Calculated properties

TASK run on PbGeSi4 [Imm2] finished: directional harmonic mean hole mass ⟨1/m_h*⟩⁻¹ = 0.136 mₑ
LDA run on Rb3CsSe2 [P-4m2] finished: directional harmonic mean hole mass ⟨1/m_h*⟩⁻¹ = 2.080 mₑ
TASK run on yttrium orthoaluminate [P21/m] finished: directional harmonic mean hole mass ⟨1/m_h*⟩⁻¹ = 1.984 mₑ
TASK run on Mg2Ba2P2O [P63/mmc] finished: directional harmonic mean hole mass ⟨1/m_h*⟩⁻¹ = 0.783 mₑ
LDA run on Ir4As4TeSe3 [R3] finished: directional harmonic mean hole mass ⟨1/m_h*⟩⁻¹ = 0.474 mₑ
MGGAC run on Ag2B2Te2SSe [C2] finished: directional harmonic mean hole mass ⟨1/m_h*⟩⁻¹ = 0.510 mₑ
PBEsol run on CsH2I [Pmmn] (remark: doubtful) finished: directional harmonic mean hole mass ⟨1/m_h*⟩⁻¹ = 1.512 mₑ
WC run on AgSr2O2Cl [R-3m] (remark: doubtful) finished: directional harmonic mean hole mass ⟨1/m_h*⟩⁻¹ = 5.259 mₑ
r2SCAN+rVV10 run on MoWTeS2Se [Pm] finished: directional harmonic mean hole mass ⟨1/m_h*⟩⁻¹ = 1.065 mₑ, largest normal-mode wavenumber at the simulation cell's Brillouin-zone center = 413.0 cm⁻¹, mixing energy relative to WMoS3Se and WMoTe3Se in the R3m structure = 6.644 meV/atom
PBEsol run on Mg2Ge2AsP3 [C2] finished: directional harmonic mean hole mass ⟨1/m_h*⟩⁻¹ = 0.242 mₑ, Hill shear modulus = 28.84 GPa, polycrystalline Young's modulus (Hill) = 75.48 GPa, largest normal-mode wavenumber at the simulation cell's Brillouin-zone center = 376.2 cm⁻¹, mixing energy relative to MgGeP2 and MgGeAs2 in the I-42d structure = 2.109 meV/atom, Poisson's ratio ν_H in the Hill approximation = 0.308
MS-PBEl run on LiGaSe2 [P3m1] finished: directional harmonic mean hole mass ⟨1/m_h*⟩⁻¹ = 0.622 mₑ
r2SCAN run on TlK2RbI4 [P2/m] (remark: doubtful: two programs disagree under PBEsol) finished: directional harmonic mean hole mass ⟨1/m_h*⟩⁻¹ = 2.079 mₑ
r2SCAN+D3(BJ) run on Bi3InS6 [R3m] finished: directional harmonic mean hole mass ⟨1/m_h*⟩⁻¹ = 1.008 mₑ
WC run on LiRbHgTe [F-43m] finished: directional harmonic mean hole mass ⟨1/m_h*⟩⁻¹ = 0.538 mₑ
r2SCAN+rVV10 run on CdPb6Te7 [I4/mmm] finished: directional harmonic mean hole mass ⟨1/m_h*⟩⁻¹ = 0.203 mₑ
vdW-DF2 run on ZnAgCl3 [Cmc21] finished: directional harmonic mean hole mass ⟨1/m_h*⟩⁻¹ = 2.972 mₑ, Hill shear modulus = 3.96 GPa, polycrystalline Young's modulus (Hill) = 11.15 GPa, Poisson's ratio ν_H in the Hill approximation = 0.408